Task: estimate the PBEsol + a Boltzmann size-effect model result for AlPdLu (P-62m) ((0001) surface orientation, in-plane transport direction orthogonal to [11-20], no grain boundaries, purely diffuse surface scattering) (remark: not checked against measurements; its bulk resistivity comes from a calculation that missed its lab check; the lattice has imaginary phonons at 295 K in one or more functionals).
Answer: square-wire resistivity at 295 K (5 nm wide) 71.7 μΩ cm, square-wire resistivity at 295 K (10 nm wide) 54.8 μΩ cm and square-wire resistivity at 295 K (20 nm wide) 46.4 μΩ cm

Q: What does B3LYP-D4/C-PCM with no outer waters give for [Zr(C6H5O7)(OH)(H2O)4] in water (square antiprismatic, singlet, ligand bound by 1 alcohol O and 2 carboxyl O, protonated at carboxyl O; ligand, in any protonation state: citrate)?
A: The bond length from Zr to the ligand's alcohol O is 2.053 Å, the shortest bond length from Zr to the ligand's carboxyl O is 2.202 Å, the longest bond length from Zr to the ligand's carboxyl O is 2.219 Å, the bond length from Zr to hydroxide is 2.040 Å, the shortest bond length from Zr to water is 2.310 Å and the longest bond length from Zr to water is 2.380 Å.

Task: estimate the HSE06 on r2SCAN geometries result for a single Ru interstitial in H-free a-SiOC containing 9% C (Fermi energy at midgap) (remark: not checked against measurements; the glass is a bond-switching model).
Answer: most stable charge state 0.00 e

Task: estimate the r2SCAN+rVV10 on rev-vdW-DF2 geometries result for an ordered monolayer of the carboxylic acid C3H6O2 (R-COOH → RCOO* + H*, R = ethyl, H* on a surface anion) on bare (0001)-oriented α-Al2O3 substrate (3.41 molecules per square nanometre, with 2 in the computational cell) (remark: not checked against measurements; a surface atom has sunk, which raises the work function, and another form may be as low).
Answer: reaction energy per molecule (from the uncoated surface and the gas, negative if favourable) -2.54 eV

Q: What does RPBE give for interstitial Al in Al5Mo (R-3c) (remark: not checked against measurements)?
A: The effective formation energy (stoichiometric crystal at 300 °C) is 4.28 eV.

Task: estimate the r2SCAN+rVV10 + transition-state theory with a kT/h prefactor result for an O-vacancy defect near the SiO2–4H-SiC(11-20) interface (0.0 Å into the amorphous SiO2 from interface 1, total charge 0, reaction: Si-Si + H2O → Si-OH + H-Si) (remark: one path at one site in one model; an end point may not be fully relaxed; may include a change elsewhere in the stack; not checked against measurements).
Answer: log10 of the zero-point-corrected forward rate per second (at 125 °C) -1.5, log10 of the zero-point-corrected forward rate per second (at 400 °C) 4.6, log10 of the zero-point-corrected reverse rate per second (at 125 °C) -6.9 and log10 of the zero-point-corrected reverse rate per second (at 400 °C) 1.4

Q: What does PBE0-D3(BJ) give for gaseous GeF4(NH3)?
A: The Ge-F distance (centre to ligand) is 1.716 Å, the Ge-N distance (centre to ligand) is 2.115 Å, the intrinsic atomic orbital charge on the central Ge is 1.93 e and the Bader charge on the central Ge is 2.70 e.

Q: What does LDA give for C-doped polar orthorhombic ZrO2 (Pca2₁) with C on 3.12% of cation sites (σ = 0, Zr31CO64 SQS (one configuration), homogeneous P reversal through P4_2/nmc) (remark: not checked against measurements)?
A: The switching barrier is 84.3 meV per formula unit, the energy of the reversed state relative to the start, with the dopants left in place is 0.0 meV per formula unit and the spontaneous polarization (half the charge switched along c) is 53.4 μC/cm².

Q: What does HISS give for a gallium monovacancy in monoclinic Ga2O3 (Ga site, CN = 4 (O), d_avg = 1.84 Å, M = 2 μB (q = -1), 1 μB (q = -2), metastable at q = -2) (remark: one charge is never the lowest (negative U); such values missed their lab check)?
A: The vertical emission energy if radiative (electron capture at charge -1) is 1.06 eV and the vertical photoionization energy (electron release from charge -2) is 3.91 eV.

Task: estimate the r²SCAN result for Al dissolved in IrO2 (P4_2/mnm) (chemical-potential range limited by precipitation of the pure elements or by vacancies forming spontaneously, without other compounds as competing phases) (remark: this method missed its lab check).
Answer: equilibrium activation energy of diffusion by Ir vacancies, from its most stable site (Ir-rich) 8.70 eV and equilibrium activation energy of diffusion by Ir vacancies, from its most stable site (O-rich) 5.84 eV

Q: What does HSE06 give for a chromium interstitial defect in hexagonal BN (remark: a lower state may be missing; this method missed its lab check on levels)?
A: The zero phonon line (electron capture at charge +2) is 4.03 eV, the relaxation energy (electron capture at charge +2) is 0.77 eV, the mean phonon energy (electron capture at charge +2) is 91 meV, the classical barrier to nonradiative capture (electron capture at charge +2) is 3.46 eV, the emission peak if radiative (electron capture at charge +2) is 3.26 eV and the emission width at 300 K (electron capture at charge +2) is 0.64 eV.

Q: What does PBEsol ΔSCF on HSE06+D3(BJ) geometries give for a Si atom (bonded to 4 O at 1.60 to 1.69 Å; 1.7 Å from the defect's centre; 1.8 Å into the amorphous SiO2 from the interface) at an O dangling bond (backed by one Si) (charge +1; 0.3 Å into the amorphous SiO2 from the interface) in a stack of amorphous SiO2 on single-layer MoS2 (remark: atoms' shifts narrowly missed their lab check; one small model of the interface; atoms move off their sites; the frozen core made Si's shifts 12% too large in test molecules)?
A: The core-level Si 2p binding-energy shift (relative to the mean line inside the amorphous SiO2 without the defect) is 0.62 eV, the initial-state part of the Si 2p shift (relative to the mean line inside the amorphous SiO2 without the defect) is 1.17 eV and the final-state (screening) part of the Si 2p shift (relative to the mean line inside the amorphous SiO2 without the defect) is -0.55 eV.

Task: estimate the ωB97X-D3(BJ) result for the gas-phase reaction CH3CH2OH + cyclo[NHSiH2NHSiH2] → CH3CH2OSiH2NHSiH2NH2 (second reactant: a molecular model of a silazane ring of two Si; surface modeled: silicon nitride).
Answer: H-O distance (broken bond, in the product) 4.09 Å, H-O Mayer bond order (broken bond, in the product) 0.00, H-N distance (new bond in the product) 1.01 Å, H-N Mayer bond order (new bond in the product) 0.95, Si-O distance (new bond in the product) 1.64 Å and Si-O Mayer bond order (new bond in the product) 1.16

Task: estimate the rev-vdW-DF2//r2SCAN+rVV10 result for the etch step (*N)2(*NH)Si(NH2) + HF(g) → (*N)2(*NH)SiF + NH3(g) (HF replacing NH2, with a neighbouring group of the surface as the proton's relay) on a-Si3N4 with 4.3 NH2/nm² and 4.3 NH/nm² (Si site with initial Si-N bond lengths of 1.71, 1.71, 1.81 and 1.85 Å, cleavage of the 1.71 Å bond, 1.16 nm² surface cell) (remark: not checked against measurements; its edge-sharing tetrahedra may be unusually reactive; one patch of a glass that a learned potential made; one site of one small amorphous model; other bonds change too; the surface is metastable, as it has a lower form).
Answer: reaction energy (from the separated reactants to the separated products) -0.89 eV, reaction energy (from the separated reactants to the adsorbed products, before desorption) -1.23 eV and desorption energy of the gaseous product 0.33 eV

Q: What does rev-vdW-DF2 give for Ti(CH3CH(CH2)CH3)I3 adsorbed on Al-terminated γ-TiAl(110)?
A: The shortest bond from adsorbate Ti to surface Ti is 2.74 Å, the shortest bond from adsorbate Ti to surface Al is 2.75 Å, the shortest bond from adsorbate C to surface Al is 2.15 Å, the shortest bond from adsorbate I to surface Al is 2.72 Å, the Ti-C bond length within the adsorbate is 2.47 Å and the Ti-H bond length within the adsorbate is 2.08 Å.

Q: What does rev-vdW-DF2 give for CH3NC(CH3)(O)NCH2(ads) on Co(0001) (remark: this method missed its lab check)?
A: The formation energy (against CH4(g), NH3(g), H2O(g) and H2(g)) is 4.49 eV.

Q: What does ωB97M-V//r2SCAN+rVV10 give for the reaction Al* + 3 F* + HCl(g) → Al vacancy + AlF2Cl(g) + HF(g) at a top Al atom (originally bonded to 4 F and 2 O) on amorphous-state AlOF (for a reconstructed variant of the surface, lateral cell area 1.39 nm²) (remark: r2SCAN+rVV10 missed its lab check on which materials etch; one site of one small amorphous model)?
A: The overall reaction energy per atom removed is 5.61 eV.

Q: What does RPBE//r2SCAN+rVV10 give for the removal of one surface atom as AlCl(g) on Cl/Al(111) with 14.5 Cl atoms nm⁻² adsorbed on the originally clean surface (0.83 nm² surface cell) (remark: not checked against measurements; a rebuilt layer, which a real surface needn't reach; an upper bound)?
A: The removal energy (at the easiest site found, with any ligands taken from the surface) is 1.87 eV.

Task: estimate the optB88-vdW//rev-vdW-DF2 result for MoF(ad) + H(ad) → Mo(ad) + HF(ad) on Mo(111) (remark: this method puts whole depositions too far uphill).
Answer: reaction energy (each species adsorbed separately) 1.87 eV

Q: What does r²SCAN give for an O atom (bonded to 1 In and 2 Ga; 2.79 Å from the defect) at interstitial H (charge -1; as a hydroxyl; nearest metals Ga at 2.5 Å, In at 2.6 Å, Ga at 2.7 Å, In at 2.7 Å and In at 3.5 Å) in amorphous In-Ga oxide (In:Ga = 1:2) (remark: not checked against measurements; a learned potential made the glass; metals trap two of the electrons, and in HSE06 such forms are almost never as stable as charge +1; includes a lasting rearrangement of the glass; without the cell's charged background, about 0.2 eV higher per unit of positive charge; with the core hole its sign may differ)?
A: The initial-state O 1s binding-energy shift (relative to its element's mean in the defect-free film) is -0.41 eV and the initial-state O 1s binding-energy shift (relative to the same atom without the defect) is 0.48 eV.

Task: estimate the CCSD(T)//ωB97X-D3(BJ) result for gaseous FeH2(CO)2 (name: dicarbonyldihydridoiron) (remark: not checked against measurements; spin-contaminated).
Answer: vertical electron affinity 1.37 eV

Task: estimate the r2SCAN+rVV10 result for perovskite KNbO3 ((001) film at +1% biaxial strain, space group Amm2) (remark: not checked against measurements).
Answer: mean bond length of K 2.832 Å, shortest bond of K 2.732 Å, effective coordination number of K 11.8, largest displacement of K from its ideal site 0.12 Å, mean bond length of Nb 1.966 Å and shortest bond of Nb 1.877 Å

Task: estimate the ωB97M-V/C-PCM//B3LYP-D4 result for the aqueous cleavage of the Si-C bond of SiF3-CH(SiH3)2 (a cluster model of SiC or SiCO) by HF2⁻ (3 further explicit waters, etchant at 1 mol/L, associative path) (remark: this method missed its lab check).
Answer: Gibbs energy barrier at 25 °C (largest rise from the reactants or any minimum reached first) 108.1 kJ/mol and log10 of the Eyring rate per bond in s⁻¹ (25 °C, 1 mol/L of etchant) -6.2

Task: estimate the HSE06 result for m-HfO2 (space group P21/c) with substitutional Y at 6.25% of cation sites and F at 3.12% of anion sites (zero stress, one Hf30Y2O62F2 special quasirandom structure (SQS)).
Answer: mean static permittivity (at fixed strain) 16.8, lowest principal static permittivity (at fixed strain) 14.2, middle principal static permittivity (at fixed strain) 17.4 and highest principal static permittivity (at fixed strain) 18.7